Computed values

crystal, system, functional, remark, "energy of reaction from the separated gas molecule and glass, negative when energetically favored [eV]"
InGaZnO4 (amorphous), "reaction Zn-O + CH3OH → Zn-OCH3 + H-O of one molecule with one Zn-O bond, lowest located in a site search for this bond type", r2SCAN on r2SCAN+rVV10 geometries, the same calculation in r2SCAN+rVV10 missed its lab check on reaction energies; a learned potential made the glass; the search is unsure in glasses with a metal; the attacked bond doesn't fully break, 0.65